DFT results

VIrGe (F-43m), temperature: 300 by r²SCAN => phonon thermal conductivity κ_ph in the direction where it is highest, from the Boltzmann equation with r2SCAN at 300 K 34.20 W/mK, directionally averaged lattice thermal conductivity κ_l at 300 K for a monoisotopic composition (Peierls–Boltzmann equation, r2SCAN) 35.06 W/mK, Γ_4ph/Γ_total of heat-carrying phonons (r2SCAN, 300 K) 3 %, phonon mean-free-path at a normalised accumulated thermal conductivity of 0.5 at 300 K (Peierls–Boltzmann equation, r²SCAN) 102.5 nm, r2SCAN phonon thermal conductivity in the a direction at 300 K from Boltzmann transport theory 34.20 W/mK, phonon thermal conductivity along b at 300 K from r²SCAN Boltzmann transport calculations 34.20 W/mK